| formula | symmetry | system | expt. | theory | remark | surface energy [J/m2] |
|---|---|---|---|---|---|---|
| Cu₄SrAs₂(10-10) | R-3m | d_slab = 4.9 Å | - | PBE | - | 0.91 |
| Al₅Ni₄Co(110) | P4/mmm | d_slab = 6.0 Å | - | MEAM (force field) | - | 1.52 |
| GaInN₂(11-20) | P3m1 | d_slab = 6.7 Å | - | PET-OMat-S+D3(BJ) (machine-learned potential) | - | 1.56 |
| Pd₂Ag₃LiH₄(010) | Amm2 | d_slab = 9.2 Å | - | PBEsol | - | 0.83 |
| Cd₃Sc(0001) | P6₃/mmc | d_slab = 12.0 Å | - | rev-vdW-DF2 | doubtful: it includes the strain energy of another functional's geometry | 0.94 |
| β-Si3N4 | P63/m | (0001) surface, 5.9 Å film | Si3N4 (phase not stated): mean surface energy 1.8 J/m² (clean powder surface) | PET-MAD-S 1.6 (machine-learned potential) | - | 2.89 |
| hexagonal MoP(11-20) | - | d_slab = 8.0 Å | - | SevenNet-0 (machine-learned potential) | - | 1.50 |
| NbVAsP | Imm2 | (100) surface, 5.0 Å film | - | PBE | - | 2.24 |
| chalcopyrite SnZnSb₂(110) | - | d_slab = 4.4 Å | - | PET-OMat-S (machine-learned potential) | - | 0.38 |
| rocksalt PbSe(001) | - | d_slab = 15.3 Å | - | r2SCAN | doubtful: it includes the strain energy of another functional's geometry | 0.24 |
| CdSnAs2 | R-3m | (11-20) surface, 4.0 Å film | - | r2SCAN | - | 0.28 |
| rock-salt InSe | Fm-3m | (110) surface, 8.4 Å film | - | PBE | - | 0.21 |